{"compound": "RbK2Tl3Cl6", "space_group": "C2/m", "method": "r2SCAN+rVV10", "closest K–Cl contact distance [Å]": 3.10, "closest Tl–Cl contact distance [Å]": 3.12, "closest Rb–Cl contact distance [Å]": 3.20}
{"compound": "BiFeOTe2", "space_group": "P1", "method": "r2SCAN", "average volume per atom [A^3/atom]": 23.2}